{"formula": "HfZrO4", "sg": "No. 7", "case": "Al_Zr–Ta_Hf, polar orthorhombic phase, Hf and Zr in alternate (001) planes, charge -2, atom: O with 1 Al at 1.92 Å, 1 Ta at 1.98 Å and 1 Zr at 2.21 Å, 1.9 Å from the defect", "xc": "DFT (r2SCAN)", "Bader charge of O (ground state) [e]": -1.36, "change in the Bader charge of O (from the perfect crystal) [e]": -0.04}
{"formula": "alpha-Al2O3", "sg": "R-3c", "case": "Ca on Al's site next to Si on Al's site, charge 0", "xc": "DFT (r2SCAN)", "remark": "such values missed their lab check, which had only other elements", "initial-state Al 2p binding-energy shift from the perfect crystal (mean over 2 atoms 2.8 Å from the defect's centre) [eV]": 0.00, "initial-state Al 2p binding-energy shift from the perfect crystal (mean over 3 atoms 3.0 Å from the defect's centre) [eV]": 0.00}
{"formula": "a-SiO2 (1 OH per 6 Si, Si36O75H6 supercell)", "case": "reaction Si-OH + H2S → Si-SH + H2O of one molecule with one Si-OH bond, for a representative 1.61 Å bond between the Si under attack (bound to 4 O) and the leaving-group O (bound to 1 H and 1 Si, bond angle 117°)", "xc": "r2SCAN on r2SCAN+rVV10 geometries", "remark": "not checked against measurements; the glass is a bond-switching model", "energy of the molecule beside the bond before it reacts (relative to the free gas and the empty glass) [eV]": 0.07}
{"formula": "Ga7AlAs8", "sg": "No. 216", "case": "Zn_i, ordered alloy", "xc": "DFT (r2SCAN)", "remark": "the spin is unsure; a lower state may be missing", "unpaired electrons (charge +2)": 0.0, "unpaired electrons (charge +1)": 1, "unpaired electrons (charge 0)": 0.0, "local moment on the Zn atom (charge +1, in its PAW sphere) [μB]": 0.22}
{"formula": "gaseous SiH", "case": "name: silylidyne radical", "xc": "binary-encounter-Bethe (BEB) theory on G0W0 levels//ωB97X-D3(BJ)", "remark": "not checked against measurements", "electron energy at the peak of the ionization cross section [eV]": 48}
{"formula": "near-interface V_C at SiO2/4H-SiC(11-20)", "case": "4H-SiC, 0.8 Å in from interface 2, bonding 1 O + 3 Si", "xc": "DFT (r2SCAN)", "remark": "one site in one model; one charge is only metastable; the defect moves or rebonds away from this site; includes a wider rearrangement of the stack; the same calculation in HSE06 missed its lab check", "transition level above valence band of 4H-SiC (0/-2) [eV]": 3.28}
{"formula": "*MoF6 → *MoF5 + *F on Mo(110) predosed with aluminum to 14.3 atoms nm⁻²", "case": "1.12 nm² surface supercell", "xc": "optB88-vdW//rev-vdW-DF2", "remark": "the same calculation in rev-vdW-DF2 missed its lab check on clean surfaces' barriers; the saddle is mainly another motion than the bond's breaking; the clean surface's value is doubtful; it binds differently on the clean surface", "energy of the transition state less that on the clean surface, both relative to the gas [eV]": -1.34}
{"formula": "substitutional Co on the W sublattice at the (211) twin boundary in C11b WSi2", "case": "1 solute atom per 0.85 nm²", "xc": "DFT (r2SCAN)", "remark": "not checked against measurements", "Rice-Wang change in the work of separation per solute atom (negative if embrittling) (solute at its most stable site on either fracture surface) [eV]": -1.60, "change in the work of separation per area (solute at its most stable site on either fracture surface) [J/m²]": -0.30, "free-surface segregation energy from a substitutional site in bulk WSi2 (negative if bound) (solute at its most stable site on either fracture surface) [eV]": -2.38}
{"formula": "wurtzite AlN", "sg": "P63mc", "case": "Sc on Al's site next to interstitial N, charge +2, spin 1/2, about Cs symmetry, nucleus: N with 4 Al at 1.84 to 1.91 Å, 3.02 Å from the atom with the most spin, mean of 2 alike", "xc": "r2SCAN on HSE06 geometries", "remark": "the sign means little, as η is near 1", "quadrupole coupling eQVzz/h of ¹⁴N [MHz]": -0.20}
{"formula": "intermediate of the InCl2(H2O)-OIn(OH)2(H2O) + H3PO4 reaction (In2O3 cluster model, In–O cleavage, in water)", "case": "3 further explicit waters, etchant at 1 mol/L, a path on which the metal first binds the new group; at this point: with the bond whole and a new group other than water on the metal", "xc": "B3LYP-D4/C-PCM", "In-O distance (bond to the leaving group) [Å]": 2.194}
{"formula": "α-quartz SiO2", "case": "Al_Si–Hf_Si, charge 0, C1 symmetry, atom: the defect's Al, with 4 O as neighbours", "xc": "DFT (r2SCAN)", "on-site force constant (stiffest axis, with all other atoms held) [eV/Å²]": 37.7, "on-site force constant (middle axis, with all other atoms held) [eV/Å²]": 27.9, "on-site force constant (softest axis, with all other atoms held) [eV/Å²]": 15.2}
{"formula": "clean Rh(111)", "case": "ordered monolayer of the phosphonic acid C18H39O3P (R-PO(OH)2 → RPO3* + H2, R = octadecyl), areal density 4.02 nm⁻², 1-molecule supercell", "xc": "r2SCAN+rVV10 on rev-vdW-DF2 geometries", "remark": "not checked against measurements", "reaction energy per molecule (from the uncoated surface and the gas, negative if favourable) [eV]": -2.55, "work function of the uncoated surface [eV]": 5.24}
{"formula": "freestanding GeO2 thin film with (100) surfaces and 6 cation layers derived from the orthorhombic α-PbO2-type structure (Pbcn)", "case": "Miller indices referred to a 4.3 × 5.3 × 4.8 Å cell, 3 H2O adsorbed per 25 Å² surface cell on each side", "xc": "r2SCAN on r2SCAN+rVV10 geometries", "remark": "not checked against measurements; some molecules are loosely bound and turn easily; sensitive to the arrangement of H", "magnitude of the difference between its faces' vacuum levels [eV]": 0.09}
{"formula": "H at an interstitial site in amorphous InGaZnO4 formed by cooling at 3 K/ps", "xc": "r2SCAN + transition-state theory", "remark": "a learned potential made the glass; the activation energy is too high, to judge by measurements", "standard deviation over samples of the activation energy of the defect's diffusivity (charge +1, 100 to 400 °C) [eV]": 0.13}
{"formula": "orthorhombic (Pca2_1) Hf0.5Zr0.5O2(001) ferroelectric capacitor with N-terminated TiN(111) electrodes at zero bias", "case": "ordered-alloy film of 8 cation layers, rocksalt TiN strained to the film lattice, monodomain with sharp interfaces, P relative to cubic fluorite, 1/2 O added per outermost cation at the top interface, P directed away from the top electrode", "xc": "RPBE on r2SCAN+rVV10 geometries", "remark": "the same calculation in HSE06 missed its lab check; an electrode reconstructed", "electron barrier (interface that the polarization points away from) [eV]": 2.87, "electron barrier (interface that the polarization points toward) [eV]": 4.07, "hole barrier (interface that the polarization points away from) [eV]": 1.32, "hole barrier (interface that the polarization points toward) [eV]": 0.13}
{"formula": "chlorinated rutile TiO2(110), with 2.6 terminal Cl and 2.6 bridging Cl per nm²", "case": "C atom (bonded to 3 H and C) of intact adsorbed EtOH, coverage 0.87 per nm²", "xc": "PBEsol ΔSCF on r2SCAN+rVV10 geometries", "remark": "not checked against measurements", "core-level C 1s binding-energy shift (relative to C bonded to 3 H and C in gaseous EtOH) [eV]": -0.04}